Calculated properties

## YCu2Ni2In (Imm2), 1/1 superlattice
PET-OMat-S (machine-learned potential) results
E_f: -0.32 eV/atom

## HfTiIr (Imma)
GAM results
E_f: -0.65 eV/atom

## K2Ga2O2TeS (Pmm2), 2/2 superlattice
LAK results
remark: doubtful: it includes the strain energy of another functional's geometry
E_f: -1.28 eV/atom

## Al2SnBi2 (I4/mmm)
PBEsol results
mass per unit volume: 7.646 g/cm3
mean nearest-neighbour (NN) spacing: 2.996 Å
lattice parameter along the a axis: 3.921 Å
cell length c: 16.69 Å
average distance from Al to its 4 nearest neighbors: 2.773 Å

## HfNbS2Te2 (P3m1)
HSE06 results
theoretical band-gap energy: 0.00 eV

## NbSeS (P3m1), 1/1 superlattice
LDA results
theoretical band-gap energy: 0.00 eV

## Co6NiPt (P4/mmm), 2/2 superlattice
HSE12 results
theoretical band-gap energy: 0.00 eV

## Sc6In2CN (P4/mmm), 2/2 superlattice
mBEEF results
average DOS within approximately ±0.4 eV of the Fermi level: 0.360 states/eV per atom

## IrNi3 (Imm2)
SevenNet-0 (machine-learned potential) results
E_f: 0.02 eV/atom

## La2Ir3NiP4 (P-4m2)
r2SCAN results
lattice parameter along the a axis: 4.219 Å
cell length c: 9.467 Å
mass per unit volume: 10.22 g/cm3
mean nearest-neighbour (NN) spacing: 2.551 Å
average distance from P to its 4 nearest neighbors: 2.402 Å

## MgRuZn (Amm2)
PBEsol results
E_f: 0.05 eV/atom

## BaCoRhAsP (C222), 2/2 superlattice
r2SCAN results
E_f: -0.86 eV/atom